At the scalar-relativistic r²SCAN level, an isolated system of one neutral magnesium atom and one neutral chromium atom (lowest electronic state found, spin-unrestricted) (remark: spin-contaminated, so the true ground state's may differ) shows a twice the total spin projection (2S_z) at 1.2 Å of 2, a twice the total spin projection (2S_z) at 1.3 Å of 4, a twice the total spin projection (2S_z) at 1.4 Å of 4 and a twice the total spin projection (2S_z) at 1.5 Å of 4.

According to scalar-relativistic PBE0, an isolated system of one neutral lithium atom and one neutral silicon atom (lowest electronic state found, spin-unrestricted) (remark: unlike r2SCAN's) has a twice the total spin projection (2S_z) at 1.4 Å of 1.

At the scalar-relativistic PBE0 level, an isolated system of one neutral silicon atom and one neutral chromium atom (lowest electronic state found, spin-unrestricted) (remark: unlike r2SCAN's) shows a twice the total spin projection (2S_z) at 0.8 Å of 2 and a twice the total spin projection (2S_z) at 1 Å of 4.

According to scalar-relativistic MP2, an isolated pair of neutral C and Ar atoms (lowest electronic state found, spin-unrestricted) (remark: unlike r2SCAN's) has a twice the total spin projection (2S_z) at 0.1 Å of 2.

At the scalar-relativistic LDA level, an isolated system of one neutral iron atom and one neutral hafnium atom (lowest electronic state found, spin-unrestricted) (remark: unlike r2SCAN's) shows a twice the total spin projection (2S_z) at 0.3 Å of 2.

At the scalar-relativistic r²SCAN level, an isolated system of one neutral sodium atom and one neutral tantalum atom (lowest electronic state found, spin-unrestricted) shows a twice the total spin projection (2S_z) at 2 Å of 4, a twice the total spin projection (2S_z) at 2.2 Å of 4, a twice the total spin projection (2S_z) at 2.4 Å of 4 and a twice the total spin projection (2S_z) at 2.6 Å of 4.

At the scalar-relativistic MP2 level, an isolated pair of neutral K and Sn atoms (lowest electronic state found, spin-unrestricted) (remark: unlike r2SCAN's) shows a twice the total spin projection (2S_z) at 0.9 Å of 1.

According to scalar-relativistic r²SCAN, an isolated pair of neutral Ti and Pt atoms (lowest electronic state found, spin-unrestricted) has a twice the total spin projection (2S_z) at 0.3 Å of 4, a twice the total spin projection (2S_z) at 0.35 Å of 0.00, a twice the total spin projection (2S_z) at 0.4 Å of 0.00, a twice the total spin projection (2S_z) at 0.45 Å of 0.00, a twice the total spin projection (2S_z) at 0.5 Å of 4 and a twice the total spin projection (2S_z) at 0.6 Å of 4.

According to scalar-relativistic r²SCAN, an isolated system of one neutral titanium atom and one neutral thallium atom (lowest electronic state found, spin-unrestricted) has a twice the total spin projection (2S_z) at 0.3 Å of 1, a twice the total spin projection (2S_z) at 0.35 Å of 1, a twice the total spin projection (2S_z) at 0.4 Å of 1, a twice the total spin projection (2S_z) at 0.45 Å of 3, a twice the total spin projection (2S_z) at 0.5 Å of 3 and a twice the total spin projection (2S_z) at 0.6 Å of 1.

At the scalar-relativistic r²SCAN level, an isolated system of one neutral calcium atom and one neutral iron atom (lowest electronic state found, spin-unrestricted) shows a twice the total spin projection (2S_z) at 0.2 Å of 2, a twice the total spin projection (2S_z) at 0.25 Å of 2, a twice the total spin projection (2S_z) at 0.3 Å of 2, a twice the total spin projection (2S_z) at 0.35 Å of 2, a twice the total spin projection (2S_z) at 0.4 Å of 2 and a twice the total spin projection (2S_z) at 0.45 Å of 2.

According to scalar-relativistic r²SCAN, an isolated system of one neutral aluminum atom and one neutral sulfur atom (lowest electronic state found, spin-unrestricted) has a twice the total spin projection (2S_z) at 0.125 Å of 1, a twice the total spin projection (2S_z) at 0.15 Å of 1, a twice the total spin projection (2S_z) at 0.2 Å of 1, a twice the total spin projection (2S_z) at 0.25 Å of 1, a twice the total spin projection (2S_z) at 0.35 Å of 3 and a twice the total spin projection (2S_z) at 0.4 Å of 3.

At the scalar-relativistic r²SCAN level, an isolated system of one neutral potassium atom and one neutral zirconium atom (lowest electronic state found, spin-unrestricted) shows a twice the total spin projection (2S_z) at 2.2 Å of 3, a twice the total spin projection (2S_z) at 2.4 Å of 3, a twice the total spin projection (2S_z) at 2.6 Å of 3 and a twice the total spin projection (2S_z) at 2.8 Å of 3.

At the scalar-relativistic LDA level, an isolated pair of neutral Y and Bi atoms (lowest electronic state found, spin-unrestricted) (remark: unlike r2SCAN's) shows a twice the total spin projection (2S_z) at 0.5 Å of 2 and a twice the total spin projection (2S_z) at 1.6 Å of 0.00.

According to scalar-relativistic r²SCAN, an isolated system of one neutral argon atom and one neutral titanium atom (lowest electronic state found, spin-unrestricted) has a twice the total spin projection (2S_z) at 3 Å of 4.

At the scalar-relativistic MP2 level, an isolated system of one neutral aluminum atom and one neutral scandium atom (lowest electronic state found, spin-unrestricted) (remark: unlike r2SCAN's) shows a twice the total spin projection (2S_z) at 1.1 Å of 0.00, a twice the total spin projection (2S_z) at 1.8 Å of 0.00 and a twice the total spin projection (2S_z) at 2 Å of 4.

At the scalar-relativistic r²SCAN level, an isolated system of one neutral cobalt atom and one neutral osmium atom (lowest electronic state found, spin-unrestricted) shows a twice the total spin projection (2S_z) at 0.35 Å of 1, a twice the total spin projection (2S_z) at 0.4 Å of 1, a twice the total spin projection (2S_z) at 0.45 Å of 3, a twice the total spin projection (2S_z) at 0.5 Å of 3, a twice the total spin projection (2S_z) at 0.6 Å of 3 and a twice the total spin projection (2S_z) at 0.7 Å of 3.

According to scalar-relativistic MP2, an isolated system of one neutral sodium atom and one neutral scandium atom (lowest electronic state found, spin-unrestricted) (remark: unlike r2SCAN's) has a twice the total spin projection (2S_z) at 0.125 Å of 0.00, a twice the total spin projection (2S_z) at 0.2 Å of 2, a twice the total spin projection (2S_z) at 1 Å of 2, a twice the total spin projection (2S_z) at 1.1 Å of 2, a twice the total spin projection (2S_z) at 1.2 Å of 2 and a twice the total spin projection (2S_z) at 2.6 Å of 0.00.

At the scalar-relativistic PBE0 level, an isolated system of one neutral helium atom and one neutral indium atom (lowest electronic state found, spin-unrestricted) (remark: unlike r2SCAN's) shows a twice the total spin projection (2S_z) at 0.35 Å of 1, a twice the total spin projection (2S_z) at 0.4 Å of 1 and a twice the total spin projection (2S_z) at 0.6 Å of 1.

According to scalar-relativistic CCSD(T), an isolated system of one neutral argon atom and one neutral xenon atom (lowest electronic state found, spin-unrestricted) (remark: unlike r2SCAN's) has a twice the total spin projection (2S_z) at 1.3 Å of 0.00.

At the scalar-relativistic r²SCAN level, an isolated system of one neutral hydrogen atom and one neutral helium atom (lowest electronic state found, spin-unrestricted) shows a twice the total spin projection (2S_z) at 0.6 Å of 1, a twice the total spin projection (2S_z) at 0.7 Å of 1, a twice the total spin projection (2S_z) at 0.8 Å of 1, a twice the total spin projection (2S_z) at 0.9 Å of 1, a twice the total spin projection (2S_z) at 1 Å of 1 and a twice the total spin projection (2S_z) at 1.1 Å of 1.

At the scalar-relativistic r²SCAN level, an isolated system of one neutral rubidium atom and one neutral rhenium atom (lowest electronic state found, spin-unrestricted) shows a twice the total spin projection (2S_z) at 0.8 Å of 0.00, a twice the total spin projection (2S_z) at 0.9 Å of 0.00, a twice the total spin projection (2S_z) at 1 Å of 2, a twice the total spin projection (2S_z) at 1.1 Å of 2, a twice the total spin projection (2S_z) at 1.2 Å of 2 and a twice the total spin projection (2S_z) at 1.3 Å of 2.

At the scalar-relativistic ωB97M-V level, an isolated pair of neutral Tl and Bi atoms (lowest electronic state found, spin-unrestricted) (remark: unlike r2SCAN's) shows a twice the total spin projection (2S_z) at 0.45 Å of 2 and a twice the total spin projection (2S_z) at 2.2 Å of 0.00.

At the scalar-relativistic PBE0 level, an isolated system of one neutral ruthenium atom and one neutral rhodium atom (lowest electronic state found, spin-unrestricted) (remark: unlike r2SCAN's) shows a twice the total spin projection (2S_z) at 2 Å of 3.

At the scalar-relativistic r²SCAN level, an isolated pair of neutral Te and Pb atoms (lowest electronic state found, spin-unrestricted) (remark: spin-contaminated, so the true ground state's may differ) shows a twice the total spin projection (2S_z) at 0.9 Å of 0.00.